DFT results

According to DFT (r2SCAN), Cs2HgI4 [P21/m] has an ion-clamped dielectric constant of 3.58. At the DD-r²SCANH with spin-orbit coupling level, Y3AlSe6 [Cmc21] shows a computed energy band gap of 3.00 eV. At the an optimally tuned hybrid with spin-orbit coupling level, Mg4GeSi [R-3m] shows a computed energy band gap of 0.51 eV. At the DFT (r2SCAN) level, SrIr4B4 [P42/n] shows a modulus of rigidity (G) of 86 GPa and an elastic modulus of 230 GPa. According to DFT (r2SCAN), tetragonal germanium(IV) oxide has a crystal density of 6.19 g cm⁻³, a formation energy ΔE_cp relative to the most competing phases of -471 meV per atom and a cohesive energy of the solid of 4.97 eV atom⁻¹. As measured, GeO2 (P42/mnm) has a density of 6.239 g/cm³ (α, tetragonal, 293 K) and a cohesive energy of 4.9919 eV per atom (tetragonal, 0 K). According to DFT (r2SCAN), the (001) surface of Pb3GeO8 [Immm] has a specific surface energy of 0.80 J/m2. At the strained cells' levels (r²SCAN, without spin-orbit coupling) level, AlSiCN [Pmn21] (temperature: 600, bands: hse06, carriers: holes, doping: 19) shows a hole deformation potential Ξ_h of 5.1 eV. According to r²SCAN+D4, Lu2CI2 [R-3m] has a volume of 25.6 Å3/atom. According to DFT (r2SCAN), Zn3TeSe2 [Cc] has an ion-clamped dielectric constant (r²SCAN) of 6.95. At the r²SCANh level, In2Ti2O7 [C2/m] shows a net magnetic moment μ of 0.00 Bohr magnetons per atom. According to DD-r²SCANH with spin-orbit coupling, ZnAlON [Pmc21] has a DD-r²SCANH direct–fundamental gap difference E_g,dir − E_g of 0.44 eV. At the r²SCAN+rVV10 level, Sc2TeS2 [P-3m1] shows a lattice thermal conductivity along the most conductive direction at 300 K (BTE, r2SCAN) of 2.24 W/(m K). According to Meep, on r²SCAN with the gap of HSE06, 1T-ZrSe2 [P-3m1] has an ER of the wire-grid polarizer (WGP) at 248 nm of 43.8 dB and a wire grid polarizer transmission (248 nm) of 37 %. At the DFT (r2SCAN) level, CaPtSi3 [I4mm] shows a net magnetic moment μ of 0.00 Bohr magnetons per atom. At the DFT (r2SCAN) level, Mg6RhAg5 [Immm] shows a net magnetic moment μ of 0.00 Bohr magnetons per atom. At the r²SCAN+rVV10 level, calcium bismuth tantalate [Cmc21] shows a net magnetic moment μ of 0.00 Bohr magnetons per atom. At the hybrid DFT (HSE06) level, GeMoO4 [I41md] (remark: the magnetic order is undecided) shows a net magnetic moment μ of 0.33 Bohr magnetons per atom. At the DFT (r2SCAN) level, Sc6Al2O [Fm-3m] (remark: the magnetic order is undecided) shows a maximum on-site magnetic moment of 0.14 Bohr magnetons, a μ_0M_s of 0.00 T, a Fermi-level spin polarization magnitude of 0.00 % and a ferromagnetic stabilization energy relative to the lowest competing magnetic order of -1 meV per magnetic atom. At the r²SCAN+U level, NiNb2O6 [P42/mnm] shows a net magnetic moment μ of 0.00 Bohr magnetons per atom. According to hybrid DFT (HSE06), alpha-bismuth tetratitanate has a κ_ph at 300 K along the most thermally conductive direction, from the BTE at the HSE06 level of 3.24 W/(m K). At the DFT (r2SCAN) level, Mg2Pt [I4/mcm] shows a net magnetic moment μ of 0.00 Bohr magnetons per atom. At the DFT (r2SCAN) level, CdAl4O7 [C2/c] shows a crystal density of 3.78 g cm⁻³, a formation energy ΔE_cp relative to the most competing phases of 20 meV per atom and a cohesive energy of the solid of 5.89 eV atom⁻¹. According to G0W0 with spin-orbit coupling, ZnAuGaS3 [Cm] has a computed energy band gap of 1.47 eV. According to r²SCAN+rVV10, Y5Al [C2/m] has a crystal density of 4.35 g cm⁻³, a formation energy ΔE_cp relative to the most competing phases of 51 meV per atom, a cohesive energy of the solid of 4.36 eV atom⁻¹ and a density of states at the Fermi level of 0.96 per eV per atom. At the hybrid DFT (HSE06) level, Be4WO7 [F-43m] shows a computed direct band gap of 4.15 eV and a computed band gap including spin-orbit coupling of 4.01 eV. At the DFT (r2SCAN) level, rhombohedral samarium oxide fluoride shows a bulk modulus of 141 GPa. According to DFT (r2SCAN), Pt7Cu [Fm-3m] has a coherence length ξ of the defect-free superconductor calculated with the r2SCAN functional of 852 nm, a London magnetic penetration depth of the defect-free crystal from r2SCAN of 32 nm, a λ_ep⟨(ħω)²⟩ with the r²SCAN functional of 77 meV² and an α²F-weighted log-average phonon energy from r2SCAN of 11.5 meV. At the DFT (r2SCAN) level, NaAuTe [P63/mmc] (remark: only rough, in a semimetal) shows a second-largest principal plasma energy ħω_p as a fraction of the largest of 1. According to hybrid DFT (HSE06), gamma-sodium tetrahydridoborate has a computed energy band gap of 7.85 eV. According to hybrid DFT (HSE06), Cs2Zn3F8 [C2/m] has a computed direct band gap of 6.71 eV, a computed band gap including spin-orbit coupling of 6.48 eV, a crystal density of 4.36 g cm⁻³ and a formation energy ΔE_cp relative to the most competing phases of 16 meV per atom. According to DFT (r2SCAN), SrPbTi2O6 [P4/mmm] has a formation energy from the elements of -2.98 eV atom⁻¹. According to DFT (r2SCAN), KNaGdTaO5 [P4/nmm] (remark: the magnetic order is undecided) has a maximum on-site magnetic moment of 6.90 Bohr magnetons, a μ_0M_s of 0.62 T and a ferromagnetic stabilization energy relative to the lowest competing magnetic order of 0.0 meV per magnetic atom.